Simulation summary

pristine tungsten (110) substrate, surface W atom (bonded to 10 W, and to O of the adsorbate; level with the adsorbate-free surface's top heavy atom; one of 2 alike) beside the adsorbed product of the step OH* → O* + H* (earlier: OH is adsorbed alone), at a coverage of 0.88/nm² by r2SCAN on r2SCAN+rVV10 geometries (remark: the product may have lower forms) => Bader atomic charge q(W) in the electronic ground state 0.33 e, final-state partial charge on W from Bader analysis, including the charge of the core hole -0.23 e, spread of initial-state W 4f7/2 binding-energy shifts over like sites (maximum minus minimum) 0.21 eV